1. CaPb4Se4Te (No. 87): PET-OMat-S (machine-learned potential) enthalpy of formation -0.80 eV/atom
2. In2S3Si (No. 2): DFT-LDA (remark: doubtful: it includes the strain energy of another functional's geometry) enthalpy of formation -0.50 eV/atom
3. AlGeTe3 (No. 162): rVV10 enthalpy of formation -0.21 eV/atom
4. GePt2SiZr2 (No. 31): rSCAN (remark: doubtful: it includes the strain energy of another functional's geometry) enthalpy of formation -1.14 eV/atom